| Crystal | Space group | Case | Functional | Computed maximum gap around the Fermi energy [eV] | Computed HOMO-LUMO energy gap ΔEHL [eV] | Total magnetic moment per cell [μ_B] | Highest spin moment of any atom [μ_B] |
|---|---|---|---|---|---|---|---|
| RhBO3 | R-3c | Pt substituting for Rh, 1 in 8 | HSE06 | 1.512 | 0.970 | 1 | 0.607 |